Simulation summary

BaTiN₂ [P4/nmm, tetragonal] was studied in r2SCAN meta-GGA, where its energy offset between the first and second valence bands equals 0.00 eV. The 237Np Mössbauer spectrum of CsCdNpTe3 [Cmcm] was studied in r2SCAN+rVV10, where its Np isomer shift relative to NpAl₂ equals 25 mm/s. Sc₆TiS₈ [Fm3̄m, cubic] was studied in r2SCAN meta-GGA, where its mean atoms-in-molecules (AIM) charge on Sc equals 1.71 e, its mean atoms-in-molecules (AIM) charge on Ti equals 1.50 e and its mean atoms-in-molecules (AIM) charge on S equals -1.47 e. RbLiSO₃·2H₂O [Cm, monoclinic] was studied in r2SCAN shifted to the HSE06 gap, where its refractive index at 589 nm at 44° to the c axis equals 1.53, its index of refraction at 26° to the a-axis for a wavelength of 589 nm equals 1.57 and its refractive index at 589 nm for light polarized along b equals 1.57. Sc₅Rh₆Cu [Immm, orthorhombic] was studied in r2SCAN meta-GGA, where its C11 equals 235 GPa, its C12 equals 121 GPa, its C13 equals 110 GPa, its C22 equals 226 GPa, its C23 equals 117 GPa and its C33 equals 235 GPa. Ca₂Fe₇O₁₁ [C2/m, monoclinic] was studied in r2SCAN+U shifted to the HSE06 gap, where its long-wavelength refractive index equals 2.29, its ε_∞ equals 5.23, its real part of the complex refractive index at 589 nm equals 2.46, its double refraction at long wavelengths equals 0.068, its birefringence (λ = 589 nm) equals 0.171 and its photon energy at which the direct absorption coefficient reaches 1 μm⁻¹ equals 1.78 eV. Within r2SCAN meta-GGA, Ag2NiO2 [C2/m] is found to have a density of 8.53 g/cm³. Within r2SCAN+rVV10, Rb₆Au₂I₃Cl [C2/m, monoclinic] is found to have a per-atom electron population of the occupied Rb(4p) states of 6.0, an occupied Rb 4p band center relative to the valence band maximum of -9.74 eV, a per-atom electron population of the occupied Au(5d) states of 10, an occupied Au 5d band center relative to the valence band maximum of -1.03 eV, a per-atom electron population of the occupied I(5p) states of 5.7 and an occupied I 5p band center relative to the valence band maximum of -0.82 eV. Within r2SCAN meta-GGA, SrMg₃Ni [Pm3̄m, cubic] is found to have an interband contribution to ε_2 at 0.5 eV of 57, an interband contribution to ε_2 at 0.75 eV of 15, an interband contribution to ε_2 at 1 eV of 6.0, an interband contribution to ε_2 at 1.25 eV of 8.6, an interband contribution to ε_2 at 1.5 eV of 18 and an interband contribution to ε_2 at 2 eV of 25. LaRhCu [Imma, orthorhombic] was studied in r2SCAN meta-GGA, where its interband contribution to ε_2 at 3 eV equals 19 and its interband contribution to ε_2 at 5 eV equals 8.9. Within r2SCAN meta-GGA, AgTi₂Se₄ [P2/m, monoclinic] is found to have a C44 of 13.4 GPa, a C55 of 17.0 GPa, a C66 of 39.1 GPa, a C15 of 1.2 GPa, a C25 of 0.3 GPa and a C35 of 4.3 GPa. Sr₃Cu₄Au₂ [C2/m, monoclinic] was studied in r2SCAN meta-GGA, where its heat of formation equals -0.33 eV/atom. Within r2SCAN meta-GGA, CuPdSbS₃ [P2₁2₁2₁, orthorhombic] is found to have a bulk modulus B_0 of 55 GPa. Within r2SCAN meta-GGA, Hf2Zr2Pd [C2/m] is found to have a C44 of 47.8 GPa, a C55 of 34.0 GPa, a C66 of 54.8 GPa, a C15 of 27.1 GPa, a C25 of 0.0 GPa and a C35 of -21.3 GPa. Zr₅Mn₄Ni [P4/mmm, tetragonal] was studied in r2SCAN meta-GGA, where its hyperbolic spectral bandwidth Δ(ħω) equals 0.00 eV and its absorptive part ε_2 of the interband dielectric function averaged from 800 to 2500 nm equals 43. ScTaO₄ [C2/c, monoclinic] was studied in r2SCAN meta-GGA, where its C44 equals 39.7 GPa, its C55 equals 130 GPa, its C66 equals 50.6 GPa, its C15 equals -17.5 GPa, its C25 equals -19.8 GPa and its C35 equals -16.2 GPa.